According to r2SCAN, In5AlP4Sb2 in P3m1 has a single-crystal elastic constant C44 of 25.19 GPa, an isotropic Poisson ratio (VRH) of 0.290, a HV (empirical estimate) of 4.370 GPa, a polycrystalline longitudinal sound velocity of 4.501 km/s, a polycrystalline transverse sound velocity of 2.448 km/s and a Debye temperature (elastic) of 268.6 K. At the PBEsol level, trigonal AlC2Ta2Ti3 in P3m1 (at the lattice parameters of Zr3Ta2AlC2) shows a single-crystal elastic constant C44 of 5.62 GPa and a maximum spin magnetic moment on a single atom of 0.520 Bohr magnetons.